polar orthorhombic HfO2 (S.G. 29, Pca21), 1.56% O site vacancies, uncompensated (zero external stress, Hf32O63 periodic cell, one domain, index 1 for the long axis and 3 for the polar axis, pointing along P relative to fluorite) was studied in r²SCAN (remark: not checked against measurements), where its stiffness matrix element C11 equals 388 GPa, its stiffness matrix element C22 equals 410 GPa, its stiffness matrix element C33 equals 397 GPa, its stiffness matrix element C23 equals 131 GPa, its stiffness matrix element C13 equals 112 GPa and its stiffness matrix element C12 equals 149 GPa.
Within HSE06, GaN (wurtzite), Mg content 8.33% and Zr content 8.33% of cation sites (zero external stress, random alloy modelled by one Ga40Mg4Zr4N48 SQS, no domain walls) (remark: not checked against measurements) is found to have a stiffness matrix element C11 of 324 GPa, a stiffness matrix element C12 of 133 GPa, a stiffness matrix element C13 of 105 GPa, a stiffness matrix element C33 of 320 GPa and a stiffness matrix element C44 of 88 GPa.
Within r2SCAN+rVV10, AlN (wurtzite), Sc content 8.33% of cation sites ((0001)-oriented film at -3% biaxial strain, single Al44Sc4N48 special quasirandom structure, monodomain) (remark: not checked against measurements) is found to have a stiffness matrix element C11 of 428 GPa, a stiffness matrix element C12 of 183 GPa, a stiffness matrix element C13 of 125 GPa, a stiffness matrix element C33 of 418 GPa and a stiffness matrix element C44 of 99 GPa.
Within HSE06, Pca21-phase ZrO2 with germanium on 6.25% of its cation sites and charge-uncompensated vacancies on 3.12% of its O sites (unstressed, one Zr30Ge2O62 special quasi-random structure, single-domain, long axis labelled 1, positive 3 along the polarization relative to the fluorite parent phase) (remark: not checked against measurements) is found to have a stiffness matrix element C11 of 300 GPa, a stiffness matrix element C22 of 350 GPa, a stiffness matrix element C33 of 337 GPa, a stiffness matrix element C23 of 109 GPa, a stiffness matrix element C13 of 80 GPa and a stiffness matrix element C12 of 108 GPa.
Within r²SCAN, Gd,Nb-codoped polar orthorhombic ZrO2 (Pca2₁) with 12.5% Gd and 12.5% Nb on the cation sites (unstressed, one Zr24Gd4Nb4O64 special quasi-random structure, single-domain, long axis labelled 1, positive 3 along the polarization relative to the fluorite parent phase) (remark: not checked against measurements) is found to have a stiffness matrix element C11 of 243 GPa, a stiffness matrix element C22 of 340 GPa, a stiffness matrix element C33 of 332 GPa, a stiffness matrix element C23 of 102 GPa, a stiffness matrix element C13 of 59 GPa and a stiffness matrix element C12 of 84 GPa.
Within LDA, w-Zn0.67Mg0.33O with 2.08% Ge and 2.08% compensating vacancies on the cation sublattice (zero external stress, random alloy modelled by one Zn30Mg16GeO48 SQS, no domain walls) (remark: not checked against measurements) is found to have a stiffness matrix element C11 of 201 GPa, a stiffness matrix element C12 of 120 GPa, a stiffness matrix element C13 of 104 GPa, a stiffness matrix element C33 of 180 GPa and a stiffness matrix element C44 of 40 GPa.
Within r2SCAN+rVV10, AlN (wurtzite), Mg content 8.33% and Ti content 8.33% of cation sites ((0001)-oriented film at +2% biaxial strain, single Al40Mg4Ti4N48 special quasirandom structure, monodomain) (remark: not checked against measurements) is found to have a stiffness matrix element C11 of 337 GPa, a stiffness matrix element C12 of 118 GPa, a stiffness matrix element C13 of 114 GPa, a stiffness matrix element C33 of 252 GPa and a stiffness matrix element C44 of 121 GPa.
Be,O-codoped wurtzite GaN with 2.08% of the cation sites occupied by Be and 2.08% of the anion sites by O (zero external stress, random alloy modelled by one Ga47BeN47O SQS, no domain walls) was studied in r2SCAN+rVV10 (remark: not checked against measurements), where its stiffness matrix element C11 equals 355 GPa, its stiffness matrix element C12 equals 131 GPa, its stiffness matrix element C13 equals 96 GPa, its stiffness matrix element C33 equals 401 GPa and its stiffness matrix element C44 equals 96 GPa.
Within PBEsol, AlN (wurtzite), Sc content 33.3% of cation sites ((0001)-oriented film at +1% biaxial strain, single Al32Sc16N48 special quasirandom structure, monodomain) (remark: not checked against measurements) is found to have a stiffness matrix element C11 of 290 GPa, a stiffness matrix element C12 of 145 GPa, a stiffness matrix element C13 of 132 GPa, a stiffness matrix element C33 of 160 GPa and a stiffness matrix element C44 of 105 GPa.
Within r2SCAN+rVV10, scandium-doped wurtzite AlN (16.7% of cation sites) with dopants only in alternate basal planes (single-domain configuration, supercell of Al40Sc8N48, σ_ij = 0 for all components) is found to have a stiffness matrix element C11 of 353 GPa, a stiffness matrix element C12 of 143 GPa, a stiffness matrix element C13 of 123 GPa, a stiffness matrix element C33 of 299 GPa and a stiffness matrix element C44 of 106 GPa.
AlN (wurtzite), In content 8.33% of cation sites ((0001)-oriented film at -3% biaxial strain, single Al44In4N48 special quasirandom structure, monodomain) was studied in r2SCAN+rVV10 (remark: not checked against measurements), where its stiffness matrix element C11 equals 440 GPa, its stiffness matrix element C12 equals 182 GPa, its stiffness matrix element C13 equals 114 GPa, its stiffness matrix element C33 equals 455 GPa and its stiffness matrix element C44 equals 101 GPa.
HfO2:Al (Pca2₁, Al on 6.25% of cation sites, 1.56% of O sites vacant for charge balance), dopants filling adjacent (010) cation planes in turn (zero external stress, Hf30Al2O63 periodic cell, one domain, index 1 for the long axis and 3 for the polar axis, pointing along P relative to fluorite) was studied in LDA (remark: not checked against measurements), where its stiffness matrix element C11 equals 364 GPa, its stiffness matrix element C22 equals 401 GPa, its stiffness matrix element C33 equals 400 GPa, its stiffness matrix element C23 equals 133 GPa, its stiffness matrix element C13 equals 112 GPa and its stiffness matrix element C12 equals 146 GPa.
Within r²SCAN, AlN (wurtzite), Ca content 8.33% and Hf content 8.33% of cation sites ((0001)-oriented film at +1% biaxial strain, single Al40Ca4Hf4N48 special quasirandom structure, monodomain) (remark: not checked against measurements) is found to have a stiffness matrix element C11 of 317 GPa, a stiffness matrix element C12 of 126 GPa, a stiffness matrix element C13 of 113 GPa, a stiffness matrix element C33 of 267 GPa and a stiffness matrix element C44 of 106 GPa.
Within r2SCAN+rVV10, GaN (wurtzite), Sc content 50% of cation sites ((0001)-oriented film at -1% biaxial strain, single Ga24Sc24N48 special quasirandom structure, monodomain) (remark: not checked against measurements) is found to have a stiffness matrix element C11 of 270 GPa, a stiffness matrix element C12 of 153 GPa, a stiffness matrix element C13 of 133 GPa, a stiffness matrix element C33 of 175 GPa and a stiffness matrix element C44 of 76 GPa.
GaN (wurtzite), Sb content 16.7% of cation sites (zero external stress, random alloy modelled by one Ga40Sb8N48 SQS, no domain walls) was studied in LDA (remark: not checked against measurements; the gap is narrow, which makes responses unsure), where its stiffness matrix element C11 equals 294 GPa, its stiffness matrix element C12 equals 112 GPa, its stiffness matrix element C13 equals 99 GPa, its stiffness matrix element C33 equals 309 GPa and its stiffness matrix element C44 equals 78 GPa.
Within r²SCAN, GaN (wurtzite), Y content 8.33% of cation sites ((0001)-oriented film at +1% biaxial strain, single Ga44Y4N48 special quasirandom structure, monodomain) (remark: not checked against measurements) is found to have a stiffness matrix element C11 of 305 GPa, a stiffness matrix element C12 of 119 GPa, a stiffness matrix element C13 of 100 GPa, a stiffness matrix element C33 of 314 GPa and a stiffness matrix element C44 of 90 GPa.